Computed values

Task: estimate the r2SCAN+rVV10 result for the reaction O-H* + HfCp(NMe2)3 → O-Hf(C5H5)(NMe2)2* + HNMe2 (HfCp(NMe2)3 = (cyclopentadienyl)tris(dimethylamido)hafnium) at a full inhibitor layer of (dimethylamino)trimethylsilane (bound by SiMe3(NMe2) + H* → SiC3H9* + C2H7N; 2.5 per nm²), less one molecule per cell, on amorphous HfO₂ with 6.7×10¹⁴ OH/cm² (1.19 nm² cell) (remark: one patch of a glass that a learned potential made).
Answer: reacting H-N distance at the transition state 1.34 Å, reacting Hf-O distance at the transition state 4.03 Å, reacting O-H distance at the transition state 1.19 Å and reacting Hf-N distance at the transition state 2.21 Å